Computed values

We ran PBE0-D3(BJ)//ωB97X-D3(BJ) on the gas-phase dissociative ionization e⁻ + SiBr(NMe2)2 → Si(NMe2)2 + Br⁺ + 2 e⁻ (remark: not checked against measurements) and found that its thermochemical threshold at 0 K is 14.16 eV.
When the reaction CH2N* → HCN* + H* on Mo(321) is calculated with harmonic transition-state theory on rev-vdW-DF2 (remark: this method missed its lab check on barriers), the log10 of the forward rate coefficient in s⁻¹ at 200 °C is 7.8, the log10 of the forward rate coefficient in s⁻¹ at 300 °C is 8.8, the log10 of the forward rate coefficient in s⁻¹ at 400 °C is 9.5 and the base-10 logarithm of the per-site reverse rate constant in s⁻¹ at 300 °C and unit coverages is 4.3.
When the formation of CH3COOH and Ge(OH)(GeH3)2(OGeH3) from CH3C(O)OOH and Ge(OH)(GeH3)3 in aqueous solution (purely implicit solvation in pure water, undissociated molecules at 1 M) is calculated with PBE0-D3(BJ)/SMD//B3LYP-D4 (remark: checked against only a few measurements), the free-energy change ΔG from reactants to products at 25 °C is -347.2 kJ/mol.
We ran r2SCAN+rVV10 on a top Mn atom (originally bonded to 5 Cl) carrying 1 NH3 on MnCl2(10-14) (lateral cell area of 1.58 nm²) and found that its Bader net atomic charge (NAC) of Mn is 1.43 e, its total ligand charge by Bader partitioning is 0.09 e, its displacement of the Mn atom toward the vacuum is 0.26 Å, its d_min(Mn–surface) is 2.46 Å and its number of surface atoms still bonded to the Mn atom is 5.